DFT results

[Ru(H2O)6]2+ (solvent: water), singlet octahedral complex
functional: ωB97M-V/SMD//B3LYP-D4 with no outer waters
Wiberg bond order from Ru to water: 0.29